First-principles data

crystal & system & method & remark & top of the occupied states relative to that of the polar Pca2_1 phase, anion-aligned [eV] & ΔE$_{CBM}$ vs polar Pca21 phase (anion alignment) [eV] \\
\hline
P42/nmc ZrO$_2$ with 1.56% of the anion sites occupied by N and 1.56% by H & Zr$_{32}$O$_{62}$NH supercell, cell shape and volume relaxed to zero stress & HSE06 on r2SCAN+rVV10 geometries & not checked against measurements & -0.02 & 0.09 \\